With PET-MAD-S 1.6 (machine-learned potential), we obtain for Hf₅TiC₆ (C2/m, #12) a ΔEf of -1.10 eV/atom. With PBE, we obtain for a neutral Sb-on-As antisite (Sb_As) in ordered GaAs₀.₅Sb₀.₅ (P3m1, #156) (36 atoms/cell) an average outward movement of the atoms coordinating the defect site of 0.124 Å and a maximum host-atom displacement of 0.149 Å. Calculations on P substituting for Sn (site 1 of 2) in Sn (P63/mmc) (3.12% P) with PBEsol (remark: doubtful) yield a relative variation of the volume per atom of -1.569 %. With r2SCAN, we obtain for the (010) surface of Ti2CN (Pmmn) (8.5 Å film) (remark: doubtful: it includes the strain energy of another functional's geometry) an E_surf of 1.52 J m⁻². Calculations on a film, in (100) orientation, of Ca₃Hg₂ (about 8 Å thick, with silver in place of the outermost mercury) with PBE yield a theoretical band gap of 0.00 eV. Calculations on GaAlO3 (R3c) with PBE yield a ΔEf of -2.38 eV/atom. Calculations on the (11-20) surface of In3PAs2 (P3m1) (4.2 Å film) with PBEsol yield an avg. NN distance rNN of 2.541 Å, a distance between the top and bottom atomic planes of the slab of 2.786 Å and a minimum distance between any two atoms of 2.485 Å. With PBEsol, we obtain for Au₅Bi (R32, #155) a theoretical band gap of 0.00 eV. Calculations on the (112̄0) surface of ordered Ga₀.₇₅Al₀.₂₅As (R3m, #160) (8.0 Å thick) with r2SCAN yield a theoretical minimum direct band gap of 1.800 eV. Measurements on Ga0.75Al0.25As (alloy, F-43m) find a band gap of 1.81 eV (film, 300 K, direct, reflectivity). Calculations on a neutral Ta-site vacancy (V_Ta) in Ta₂NbWAl₁₂ (Pmmm, #47) (32-atom host supercell, chemical potentials taken from the elemental phases) with PET-OMat-S (machine-learned potential) yield a formation energy of 2.03 eV. Calculations on the (101̄0) surface of Re₂N (P6₃/mmc, #194) (9.9 Å thick) with PBE yield an E_surf of 2.67 J m⁻². Calculations on a neutral Cd-site vacancy (V_Cd) (next to 2 S and 2 Se) in Cd₃ZnS₂Se₂ (P1, #1) (32-atom host supercell, chemical potentials taken from the elemental phases) with PBE+D3(BJ) (remark: doubtful: it includes the strain energy of another functional's geometry) yield a formation energy of 3.68 eV.